Simulation summary

## titanium disilicide (TiSi$_{2}$) (#70), bound C–vacancy pair, with the vacancy on the Ti site,, C next to 4 Si
r²SCAN+rVV10 on rescaled r²SCAN geometries results
remark: not checked against measurements
vacancy trapping energy of interstitial carbon neglecting zero-point energy (positive when trapping is favorable): 0.61 eV
zero-point-corrected vacancy binding energy E$_{bind}$ of interstitial C (ZPE from r2SCAN, positive when binding is favorable): 0.60 eV

## gold dialuminide (AuAl$_{2}$) (#225), bound C–vacancy pair, with the vacancy on the Al site,, C next to 4 Al and 1 Au, host Au displaced off the lattice sites
PBEsol on rescaled r²SCAN geometries results
remark: not checked against measurements
vacancy trapping energy of interstitial carbon neglecting zero-point energy (positive when trapping is favorable): 1.48 eV
zero-point-corrected vacancy binding energy E$_{bind}$ of interstitial C (ZPE from r2SCAN, positive when binding is favorable): 1.50 eV

## titanium trialuminide (TiAl$_{3}$) (#139), bound C–vacancy pair, with the vacancy on the Al site,, the lowest of the inequivalent Al sites, C next to 2 Ti and 3 Al
r2SCAN meta-GGA results
remark: not checked against measurements
vacancy trapping energy of interstitial carbon neglecting zero-point energy (positive when trapping is favorable): 0.54 eV
interstitial C–vacancy binding energy including zero-point energy (positive = attractive): 0.55 eV

## Ni (Fm-3m), C trapped at a vacancy, ferromagnetic, C next to 6 Ni
r²SCAN on rescaled RPBE geometries results
remark: not checked against measurements; this functional tends to overestimate metals' moments
vacancy trapping energy of interstitial carbon neglecting zero-point energy (positive when trapping is favorable): 0.18 eV
ZPE-corrected binding energy E$_{b}$ between interstitial C and the vacancy (RPBE ZPE, positive when binding is favourable): 0.18 eV

## dinickel silicide (Ni$_{2}$Si) (#62), bound C–vacancy pair, with the vacancy on the Ni site,, the lowest of the inequivalent Ni sites, C next to 3 Ni and 3 Si
r2SCAN meta-GGA results
remark: not checked against measurements
vacancy trapping energy of interstitial carbon neglecting zero-point energy (positive when trapping is favorable): 0.36 eV
interstitial C–vacancy binding energy including zero-point energy (positive = attractive): 0.39 eV